Within r2SCAN+rVV10, C32H28Br2CuN4 (space group P-1) is found to have a nitrogen 2p occupation number per atom of 3.3, an occupied N 2p band center relative to the valence band maximum of -5.67 eV, a hydrogen 1s occupation number per atom of 0.7, an occupied H 1s band center relative to the valence band maximum of -6.19 eV, a copper 3d occupation number per atom of 9.4 and an occupied Cu 3d band center relative to the valence band maximum of -2.46 eV.

Ba2Au4Ge3Sb (space group P-4m2, No. 115) was studied in DFT (r2SCAN), where its germanium 4p occupation number per atom equals 3.2, its centroid of the occupied Ge 4p PDOS (E_F = 0) equals -2.95 eV, its antimony 5s occupation number per atom equals 1.8, its centroid of the occupied Sb 5s PDOS (E_F = 0) equals -9.50 eV, its antimony 5p occupation number per atom equals 3.7 and its centroid of the occupied Sb 5p PDOS (E_F = 0) equals -3.41 eV.

Within r2SCAN+rVV10, C32H28N2S4 (space group P-1, No. 2) is found to have a carbon 2p occupation number per atom of 2.8, an occupied C 2p band center relative to the valence band maximum of -5.11 eV, a hydrogen 1s occupation number per atom of 0.7, an occupied H 1s band center relative to the valence band maximum of -6.06 eV, a nitrogen 2p occupation number per atom of 3.5 and an occupied N 2p band center relative to the valence band maximum of -4.09 eV.

Within r2SCAN+U+rVV10, AuTiF6 (space group C2/m, No. 12) is found to have a gold 5d occupation number per atom of 9.1, an occupied Au 5d band center relative to the valence band maximum of -2.06 eV, a titanium 3d occupation number per atom of 1.7, an occupied Ti 3d band center relative to the valence band maximum of -4.52 eV, a fluorine 2p occupation number per atom of 5.5 and an occupied F 2p band center relative to the valence band maximum of -3.69 eV.

Within DFT (r2SCAN), HfSiAs (space group P4/nmm, No. 129) is found to have a hafnium 5d occupation number per atom of 3.2, a silicon 3p occupation number per atom of 2.8, an arsenic 4s occupation number per atom of 1.6, a centroid of the occupied As 4s PDOS (E_F = 0) of -10.74 eV, an arsenic 4p occupation number per atom of 3.5 and a centroid of the occupied As 4p PDOS (E_F = 0) of -2.77 eV.

Nd5As4O12Cl3 (space group P2/c, No. 13) was studied in DFT (r2SCAN), where its neodymium 5d occupation number per atom equals 1.2, its occupied Nd 5d band center relative to the valence band maximum equals -3.25 eV, its arsenic 4s occupation number per atom equals 1.3, its occupied As 4s band center relative to the valence band maximum equals -6.90 eV, its arsenic 4p occupation number per atom equals 1.7 and its occupied As 4p band center relative to the valence band maximum equals -3.74 eV.

Mg3Ag4Ga2 (space group C2/m, No. 12) was studied in DFT (r2SCAN), where its silver 4d occupation number per atom equals 9.8, its centroid of the occupied Ag 4d PDOS (E_F = 0) equals -5.40 eV, its gallium 4s occupation number per atom equals 1.6, its centroid of the occupied Ga 4s PDOS (E_F = 0) equals -6.46 eV, its gallium 4p occupation number per atom equals 3.1 and its centroid of the occupied Ga 4p PDOS (E_F = 0) equals -3.04 eV.

Within DFT (r2SCAN), K2HAsO4·6H2O (space group Cc, No. 9) is found to have an arsenic 4p occupation number per atom of 1.2, an occupied As 4p band center relative to the valence band maximum of -3.91 eV, an oxygen 2p occupation number per atom of 5.0 and an occupied O 2p band center relative to the valence band maximum of -2.46 eV.

LaTiSi3 (space group P63/mmc) was studied in DFT (r2SCAN), where its lanthanum 5d occupation number per atom equals 2.3, its centroid of the occupied La 5d PDOS (E_F = 0) equals -3.31 eV, its lanthanum 4f occupation number per atom equals 0.2, its centroid of the occupied La 4f PDOS (E_F = 0) equals -1.66 eV, its titanium 3d occupation number per atom equals 3.0 and its centroid of the occupied Ti 3d PDOS (E_F = 0) equals -1.74 eV.

Within DFT (r2SCAN), PdV4S8 (space group P63/mmc, No. 194) is found to have a palladium 4d occupation number per atom of 8.8, a centroid of the occupied Pd 4d PDOS (E_F = 0) of -3.52 eV, a vanadium 3d occupation number per atom of 3.9, a centroid of the occupied V 3d PDOS (E_F = 0) of -2.48 eV, a sulfur 3p occupation number per atom of 4.4 and a centroid of the occupied S 3p PDOS (E_F = 0) of -3.87 eV.

Within r2SCAN+rVV10, Rb3BrF2 (space group Immm, No. 71) is found to have a rubidium 4p occupation number per atom of 6.0, an occupied Rb 4p band center relative to the valence band maximum of -8.25 eV, a bromine 4p occupation number per atom of 5.8, an occupied Br 4p band center relative to the valence band maximum of -0.40 eV, a fluorine 2p occupation number per atom of 5.9 and an occupied F 2p band center relative to the valence band maximum of -0.98 eV.

C6H9GdO9 (space group P21, No. 4) was studied in r2SCAN+rVV10, where its gadolinium 5d occupation number per atom equals 1.1, its occupied Gd 5d band center relative to the valence band maximum equals -3.83 eV, its gadolinium 4f occupation number per atom equals 7.0, its occupied Gd 4f band center relative to the valence band maximum equals -2.47 eV, its hydrogen 1s occupation number per atom equals 0.5 and its occupied H 1s band center relative to the valence band maximum equals -4.93 eV.

Within DFT (r2SCAN), Sr2AgAu4Ga3 (space group P-4m2, No. 115) is found to have a gallium 4p occupation number per atom of 2.6 and a centroid of the occupied Ga 4p PDOS (E_F = 0) of -2.97 eV.

Within DFT (r2SCAN), LaFe4Al8 (space group I4/mmm, No. 139) is found to have a lanthanum 5d occupation number per atom of 2.7, a centroid of the occupied La 5d PDOS (E_F = 0) of -2.58 eV, a lanthanum 4f occupation number per atom of 0.2, a centroid of the occupied La 4f PDOS (E_F = 0) of -1.63 eV, an iron 3d occupation number per atom of 6.8 and a centroid of the occupied Fe 3d PDOS (E_F = 0) of -2.30 eV.

Within r2SCAN+rVV10, Ba12PdPt5 (space group C2/m, No. 12) is found to have a barium 5p occupation number per atom of 6.0, a centroid of the occupied Ba 5p PDOS (E_F = 0) of -14.14 eV, a palladium 4d occupation number per atom of 9.7, a centroid of the occupied Pd 4d PDOS (E_F = 0) of -2.88 eV, a platinum 5d occupation number per atom of 9.5 and a centroid of the occupied Pt 5d PDOS (E_F = 0) of -2.99 eV.

Ti2Ni2IrCuAl2 (space group P-4m2) was studied in DFT (r2SCAN), where its copper 3d occupation number per atom equals 9.7, its centroid of the occupied Cu 3d PDOS (E_F = 0) equals -3.94 eV, its aluminum 3p occupation number per atom equals 2.7 and its centroid of the occupied Al 3p PDOS (E_F = 0) equals -3.85 eV.

Within r2SCAN+rVV10, Cs3LaPu2S6 (space group C2/m, No. 12) is found to have a plutonium 5f occupation number per atom of 5.3, an occupied Pu 5f band center relative to the valence band maximum of -0.67 eV, a sulfur 3p occupation number per atom of 4.8 and an occupied S 3p band center relative to the valence band maximum of -2.65 eV.

Within r2SCAN+U, CrP4O12 (space group P21, No. 4) is found to have a chromium 3d occupation number per atom of 3.9, an occupied Cr 3d band center relative to the valence band maximum of -3.06 eV, a phosphorus 3p occupation number per atom of 1.1, an occupied P 3p band center relative to the valence band maximum of -6.07 eV, an oxygen 2p occupation number per atom of 4.9 and an occupied O 2p band center relative to the valence band maximum of -3.34 eV.

Within DFT (r2SCAN), Zn2InTaN4 (space group Pmn21, No. 31) is found to have a tantalum 5d occupation number per atom of 2.8, an occupied Ta 5d band center relative to the valence band maximum of -3.09 eV, a nitrogen 2p occupation number per atom of 4.4 and an occupied N 2p band center relative to the valence band maximum of -2.43 eV.

Within r2SCAN+rVV10, C18H15NO5 (space group Cc, No. 9) is found to have a nitrogen 2p occupation number per atom of 3.7 and an occupied N 2p band center relative to the valence band maximum of -5.24 eV.

Within DFT (r2SCAN), ThCo5 (space group P6/mmm) is found to have a thorium 6d occupation number per atom of 3.2, a centroid of the occupied Th 6d PDOS (E_F = 0) of -3.14 eV, a thorium 5f occupation number per atom of 0.7, a centroid of the occupied Th 5f PDOS (E_F = 0) of -2.03 eV, a cobalt 3d occupation number per atom of 7.8 and a centroid of the occupied Co 3d PDOS (E_F = 0) of -2.61 eV.

Ba2Pt4Zn3Ge (space group P-4m2, No. 115) was studied in DFT (r2SCAN), where its barium 5p occupation number per atom equals 6.0, its centroid of the occupied Ba 5p PDOS (E_F = 0) equals -13.25 eV, its platinum 5d occupation number per atom equals 9.3, its centroid of the occupied Pt 5d PDOS (E_F = 0) equals -3.09 eV, its zinc 3d occupation number per atom equals 10 and its centroid of the occupied Zn 3d PDOS (E_F = 0) equals -7.25 eV.

Within DFT (r2SCAN), La2Ir2Ga3 (space group C2/m, No. 12) is found to have a gallium 4s occupation number per atom of 1.1, a centroid of the occupied Ga 4s PDOS (E_F = 0) of -6.82 eV, a gallium 4p occupation number per atom of 2.0 and a centroid of the occupied Ga 4p PDOS (E_F = 0) of -3.19 eV.

Within DFT (r2SCAN), β-TlB3O5 is found to have an oxygen 2p occupation number per atom of 4.9 and an occupied O 2p band center relative to the valence band maximum of -3.39 eV.